DFT results

Within r2SCAN, HoCo3B2 (holmium cobalt boride) (P6/mmm, no. 191) is found to have a B quadrupolar coupling constant CQ (absolute value) of 0.233 MHz and a highest nuclear quadrupole resonance frequency of boron of 0.117 MHz.

Pt2ZrAl intermetallic (Pnma, no. 62) was studied in r2SCAN, where its Al quadrupolar coupling constant CQ (absolute value) equals 5.06 MHz and its highest nuclear quadrupole resonance frequency of aluminum equals 1.47 MHz.

Within r2SCAN, La3PdIn5 intermetallic (P-62m, no. 189) is found to have a Pd quadrupolar coupling constant CQ (absolute value) of 6.03 MHz and a highest nuclear quadrupole resonance frequency of palladium of 1.81 MHz.

NaSrLaF6 (sodium strontium lanthanum fluoride) (P3, no. 143) was studied in r2SCAN, where its Sr quadrupolar coupling constant CQ (absolute value) equals 7.05 MHz, its highest nuclear quadrupole resonance frequency of strontium equals 1.18 MHz, its principal component of the electric field gradient at the lanthanum site equals -2.87 ×10²¹ V/m², its EFG asymmetry parameter η at the La site equals 0.00, its La quadrupolar coupling constant CQ (absolute value) equals 14.3 MHz and its highest nuclear quadrupole resonance frequency of lanthanum equals 3.06 MHz.